crystal & symmetry & case & theory & remark & electron effective mass [m_e] \\
\hline
Mo3 Te8 W1 & Pmm2, #25 & - & rev-vdW-DF2 & doubtful & 0.48 \\
Hf1 S2 Se2 Zr1 & - & two-dimensional crystal & DFT (PBE) & - & 0.41 \\
I6 Pb1 Sn1 & R3, #146 & - & optB88-vdW & - & 0.87 \\
Hf1 O10 Zr4 & I4/m, #87 & - & DFT (PBEsol) & - & 0.79 \\
In2 S1 Se1 & P-3m1, #164 & - & PBE+D3 & - & 0.10 \\
Ag2 F5 Li3 & Immm, #71 & - & vdW-DF & - & 0.57 \\
Mo1 O9 Te1 W1 & P3m1, #156 & - & DFT (PBEsol) & - & 0.58 \\
Al3 As1 Ga2 Sb4 & Cm, #8 & - & DFT (PBE) & - & 0.05 \\
Sc3CuS3Se2 & P-62m & - & DFT (PBE) & doubtful & 1.66 \\
Al2 Ga1 In1 Sb4 & Pm, #6 & - & DFT (PBEsol) & doubtful: the gap is so narrow that the bands may be inverted & 0.04 \\
F12 Mn1 Sb2 & P-1, #2 & two-dimensional crystal, 1-layer-thick film & DFT-LDA & - & 0.81 \\
1T-hafnium disulfide & P-3m1, #164 & two-dimensional crystal, thickness of 3 layers & GLLB-SC & doubtful: the result may have an error that comes from the set-up or the analysis & 0.44 \\
Cd1 Cu2 F8 Zn1 & I422, #97 & - & DFT (PBE) & doubtful & 3.08 \\
InGaSSe & R3m & - & r2SCAN+D4 & - & 0.14 \\
MgCdZn3S5 & R3m & - & revPBE+D3(BJ) & - & 0.20 \\
Bi1 O4 Se2 Y3 & Amm2, #38 & - & DFT (PBEsol) & doubtful & 0.93 \\